DFT results

r²SCAN predicts that Ce2GeN5Nb (space group Cmc21) has a states at the Fermi level of 0.47 per eV per atom.